First-principles data

When As3Be3Sc (space group R-3, rhombohedral) is calculated with r²SCAN+rVV10, the density is 4.29 g/cm³, the energy above competing phases is -16 meV/atom and the cohesive energy is 4.19 eV/atom. We ran r²SCAN on InN4Zr6 (space group Cmcm, orthorhombic) and found that its density is 7.27 g/cm³, its energy above competing phases is 87 meV/atom, its cohesive energy is 6.52 eV/atom and its states at Fermi level is 0.42 per eV per atom.